{"compound": "adsorbate-free Ir(111)", "system": "band of the umbrella of CH3 bonded to C (one mode per cell) at the reacting site after the step Ru(EtCp)2 → C14H17Ru* + H* (Ru(EtCp)2 dissociates at a C-H bond of an ethyl's CH3), simulation cell of 1.0 nm²", "method": "r2SCAN+rVV10", "remark": "not checked against measurements; the product may have lower forms", "infrared intensity (per cell, field normal to the surface) [km/mol]": 0.1}
{"compound": "bare Si(001)-2×1", "system": "band of the bend of GeH bonded to Ge and two Si (2 modes per cell) at the reacting site after the step Ge2H6(g) → Ge2H5* + H* (at the two atoms of one dimer (bare Ge and bare Ge)), simulation cell of 2.4 nm²", "method": "PBEsol", "remark": "not checked against measurements; the product may have lower forms; rough, from few k-points", "infrared intensity (per cell, summed over both in-plane directions) [km/mol]": 630}